At the ωB97X-D3(BJ) level, the transition state of the gas-phase reaction NH3 + cyclo[CH2SiH2CH2SiH2] → CH3SiH2CH2SiH2NH2 (singlet path; second reactant: a molecular model of a carbosilane ring of two Si; surface modeled: a low-k organosilicate) shows a d(H–N) of the breaking bond of 1.07 Å, a Mayer bond order (MBO) of the H–N bond being broken of 0.78, a d(Si–C) of the breaking bond of 2.56 Å, a Mayer bond order (MBO) of the Si–C bond being broken of 0.42, a length of the developing hydrogen–carbon bond of 1.89 Å and a Mayer bond index for the forming H-C bond of 0.25.

At the ωB97X-D3(BJ) level, the gas-phase reaction CoCp(CO) + Si(NH2)(OSiH3)3 → CoH(NHSi(OSiH3)3)Cp(CO) (second reactant: a molecular model of an amino group on oxide; surface modeled: silicon oxynitride) shows a H···N distance for the cleaved bond in the product of 2.32 Å, a H–N Mayer bond order in the product (broken bond) of 0.00, a Co–H internuclear separation for the product's new bond of 1.44 Å, a Mayer bond order of the product's new cobalt–hydrogen bond of 0.84, a Co–N internuclear separation for the product's new bond of 1.92 Å and a Mayer bond order of the product's new cobalt–nitrogen bond of 0.78.

At the ωB97X-D3(BJ) level, the gas-phase addition WOCl4 + NH3 → W(NH2)(OH)Cl4 shows a H···N distance for the cleaved bond in the product of 3.77 Å, a H–N Mayer bond order in the product (broken bond) of 0.00, a W–N internuclear separation for the product's new bond of 1.93 Å, a Mayer bond order of the product's new tungsten–nitrogen bond of 1.32, a H–O internuclear separation for the product's new bond of 0.97 Å and a Mayer bond order of the product's new hydrogen–oxygen bond of 0.92.

At the ωB97X-D3(BJ) level, the gas-phase addition MoO2(acac)2 + NH3 → MoO(acac)2(NH2)(OH) (acac: acetylacetonate) shows a H···N distance for the cleaved bond in the product of 4.10 Å, a H–N Mayer bond order in the product (broken bond) of 0.00, a Mo–N internuclear separation for the product's new bond of 1.94 Å, a Mayer bond order of the product's new molybdenum–nitrogen bond of 1.25, a H–O internuclear separation for the product's new bond of 0.99 Å and a Mayer bond order of the product's new hydrogen–oxygen bond of 0.90.

At the ωB97X-D3(BJ) level, the reactant complex of the gas-phase reaction Si(CH3)2(N(CH3)2)2 + Si(OH)(CH3)(OSiH3)2 → Si(CH3)(OSiH3)2(OSi(CH3)2(N(CH3)2)) + HN(CH3)2 (singlet; second reactant: a molecular model of a silanol beside a methyl; surface modeled: a low-k organosilicate) shows a r(H–N) for the bond made in the reaction of 1.72 Å and a Mayer bond order of the H–N bond formed in the reaction of 0.10.

At the ωB97X-D3(BJ) level, the HN(CH3)2 + cyclo-(OSiH2OSiH2OSiH2OSiH2) → CH3N(CH3)SiH2OSiH2OSiH2OSiH2OH transition state (gas phase) (singlet path; second reactant: a molecular model of a siloxane ring of four Si; surface modeled: silica) shows a d(H–N) of the breaking bond of 1.08 Å, a Mayer bond order (MBO) of the H–N bond being broken of 0.76, a d(Si–O) of the breaking bond of 2.46 Å, a Mayer bond order (MBO) of the Si–O bond being broken of 0.20, a length of the developing hydrogen–oxygen bond of 1.50 Å and a Mayer bond index for the forming H-O bond of 0.22.

At the ωB97X-D3(BJ) level, the product complex of the gas-phase silylation Nb(N(CH3)2)5 + SiH4 → Nb(N(CH3)2)4(SiH3) + HN(CH3)2 (singlet) shows a r(H–N) for the bond made in the reaction of 1.01 Å and a Mayer bond order of the H–N bond formed in the reaction of 0.91.

At the ωB97X-D3(BJ) level, the transition state of the gas-phase reaction RuO4 + Si(NH2)(OSiH3)3 → RuO3(NHSi(OSiH3)3)(OH) (singlet path; second reactant: a molecular model of an amino group on oxide; surface modeled: silicon oxynitride) (remark: spin-contaminated) shows a d(H–N) of the breaking bond of 1.35 Å, a Mayer bond order (MBO) of the H–N bond being broken of 0.34, a length of the developing ruthenium–nitrogen bond of 2.21 Å, a Mayer bond index for the forming Ru-N bond of 0.61, a length of the developing hydrogen–oxygen bond of 1.16 Å and a Mayer bond index for the forming H-O bond of 0.58.